Ag3BiSe4 [Pmn21]
functional: hybrid DFT (HSE06)
remark: doubtful: it includes the strain energy of another functional's geometry
relative total energy (Pc phase taken as zero): -69.19 meV per atom